First-principles data

clean (111) facet of Cu, reaction Ru(tmm)(CO)3 → Ru(tmm)(CO)2* + CO* (Ru(tmm)(CO)3 = tricarbonyl(trimethylenemethane)ruthenium) at a full inhibitor layer of methanesulfonic acid (bound by MeSO3H → CH3SO3* + ½ H2; 5.4 per nm²), 1.48 nm² of surface per supercell by r2SCAN+rVV10 (remark: a surface atom is drawn up, over an unknown barrier; an unconfirmed saddle; the inhibitors move aside, over an unknown barrier; the reference layer relaxed to a lower form) -> reacting Ru-C distance at the transition state 3.22 Å, reacting C-Cu distance at the transition state 1.77 Å
bare Ru(0001), reaction Ru(tmm)(CO)3 → Ru(tmm)(CO)2* + CO* (Ru(tmm)(CO)3 = tricarbonyl(trimethylenemethane)ruthenium) at a full inhibitor layer of pentanenitrile (bound by BuCN → C5H8N* + ½ H2; 2.5 per nm²), less one molecule per cell,, 1.57 nm² cell by r2SCAN+rVV10 (remark: an unconfirmed saddle; the inhibitors move aside, over an unknown barrier) -> reacting Ru-C distance at the transition state (shorter of two) 1.88 Å, reacting Ru-C distance at the transition state (longer of two) 2.86 Å, reacting Ru-Ru distance at the transition state 2.77 Å